First-principles data

1. In2AlGaB2N6 [P1], at a pressure of 1.5 GPa: r2SCAN atomic volume 11 Å3/atom
2. ZnInAsSe [R3m]: PBEsol+D3 enthalpy of formation -0.4 eV/atom